First-principles data

At the DFT-r2SCAN level, YHfGa₃ in Cmcm, orthorhombic shows a unscreened plasma energy of free electrons of 3.50 eV, a least unscreened plasma energy over polarisations of 2.15 eV, a lowest plasmon of 14.43 eV, a sunlight absorbed by an opaque piece of 49 %, a daylight through a 10 nm film of 30 % and a width of hyperbolic range of 0.00 eV.
According to DFT-r2SCAN, rubidium cyanate in Ima2, orthorhombic has a r2SCAN gap without the coupling of 5.22 eV.
At the DFT-r2SCAN level, Mg₃RhCu₂In₃ in P6̄2m, hexagonal shows a states at the Fermi level of 0.32 per eV per atom.
At the DFT-HSE06 level, FeSb₂F₁₂ in P1̄, triclinic shows a calculated band gap of 2.91 eV.
At the DFT-r2SCAN level, Na₂NiH₆ in Fm3̄m, cubic shows an electron density of states mass of 1.1 m_e, an effective density of conduction states at 300 K of 3e+19 per cm³, a distance to the next conduction band of 3.15 eV, a hole mass of 1.7 m_e, a hole density of states mass of 11 m_e and an effective density of valence states at 300 K of 9.3e+20 per cm³.
At the r²SCAN+U level, RaSrBiFeO6 in F-43m shows an electron effective mass of 0.25 m_e.
According to DFT-r2SCAN, Zr₆AuSb₂ in P6̄2m, hexagonal has an electrons per atom (filled shells, Zr 4d) of 3.2, a band centre from the Fermi level (filled shells, Zr 4d) of -1.65 eV, an electrons per atom (filled shells, Au 5d) of 9.3, a band centre from the Fermi level (filled shells, Au 5d) of -5.79 eV, an electrons per atom (filled shells, Sb 5s) of 1.5 and a band centre from the Fermi level (filled shells, Sb 5s) of -10.22 eV.
At the DFT-r2SCAN level, La₂Ir₂Al in C2/c, monoclinic shows a volume of 22.4 Å³/atom.
At the r²SCAN+rVV10 level, Cs₂PdBr₂F₄ in I4/mmm, tetragonal shows a distance to the next valence band of 0.00 eV.
According to r²SCAN+rVV10, KAgBeBr₄ in P2₁/m, monoclinic has an energy above hull of 21 meV/atom, a cohesive energy of 3.17 eV/atom and a density of 4.19 g/cm³.
According to DFT-r2SCAN, Ag8Au2Zn in C2/m has a reflectance (450 nm) of 78 %, a reflectance (550 nm) of 93 %, a reflectance (633 nm) of 94 % and a reflectance (650 nm) of 94 %.
According to DFT-r2SCAN, LaPd₈Pt₄ in I4/mmm, tetragonal has a permittivity at 633 nm (ε1) of -7.5 and a permittivity at 633 nm (ε2) of 19.
According to DFT-r2SCAN, Sb2(HPO3)3 in P-1 has a bulk over shear modulus of 1.52, a longitudinal sound speed of 3.30 km/s, a transverse sound speed of 1.95 km/s, a mean sound speed of 2.17 km/s, a Debye temperature of 266 K and a minimum lattice thermal conductivity of 0.68 W/(m K).
According to r²SCAN+U, VHP2O7 in P21 has a mean Bader basin volume (V) of 8.1 Å³, a mean Bader basin volume (H) of 1.7 Å³, a mean Bader basin volume (P) of 2.8 Å³ and a mean Bader basin volume (O) of 15.8 Å³.
According to DFT-r2SCAN, NaAcTc2O8 in I-4 has an electron mass (in the ab plane) of 1.8 m_e and an electron mass (along c) of 13 m_e.
At the DFT-r2SCAN level, Li₂PoS₃ in P2₁/c, monoclinic shows a calculated least direct gap with spin-orbit coupling of 0.60 eV.